Zn₂Se₇ (space group C2) was studied in r2SCAN+rVV10, where its net magnetization equals 0.00 μB per atom. Within PBEsol, quasi-harmonic to first order, MgIn (space group P4/mmm) is found to have an orientationally averaged linear TEC α at T = 300 K (GGA-PBEsol) of 26.2 ×10⁻⁶ K⁻¹ and a thermodynamic Gruneisen parameter γth from PBEsol at T = 300 K of 1.93. Within r²SCAN, barium manganese arsenide (BaMn₂As₂) (space group I4/mmm) is found to have a ρ of 5.64 g/cm³, an E_hull (compound itself excluded from the hull) of -184 meV/atom and a cohesive energy Ec of 3.84 eV/atom. Within vdW-DF3-opt2, Cd2P2Se6 (space group R-3) is found to have an enthalpy of formation of -0.29 eV/atom. Within r2SCAN+rVV10, Cd₂SbP₂Br (space group C2/c) is found to have an enthalpy of formation of -0.35 eV/atom. Co₃Ge₂Si (space group P6̄2m) was studied in GGA-PBEsol, where its intrinsic resistivity at 300 K equals 5.5 μΩ cm. Within r²SCAN, tetragonal lead titanate is found to have a r2SCAN electronic dielectric constant of 5.94. Measurements on it find an electronic permittivity of 7 (300 K). rhombohedral barium titanate (temperature: 300, grain: 20) was studied in Boltzmann equation in r2SCAN, where its BTE-calculated mean phonon thermal conductivity κph at 300 K using the r²SCAN functional equals 7.29 W m⁻¹ K⁻¹ and its phonon thermal conductivity for 20 nm grains at 300 K calculated with r2SCAN equals 3.5 W m⁻¹ K⁻¹. Measurements on BaTiO3 (P4mm) find a thermal conductivity of 3 W/(m K) (ceramic). Within GGA-PBEsol, KSr₂Cu₂ (space group P6̄m2) is found to have a resistivity of a square wire of width 8 nm at 300 K of 27.1 μΩ cm. Within r2SCAN+rVV10, PtSeO₃ (space group C2/m) is found to have a lowest zone-center optical phonon frequency of 83 1/cm and a highest phonon frequency at Γ with the non-analytical term correction of 815 1/cm. Li₂B₂Se₅ (space group Cmcm) (temperature: 300) was studied in Boltzmann equation in r2SCAN, where its r²SCAN-calculated mean κph at 300 K equals 1.26 W m⁻¹ K⁻¹. KMn₄As₃ (space group P4/mmm) was studied in r2SCAN+rVV10, where its enthalpy of formation equals -0.55 eV/atom.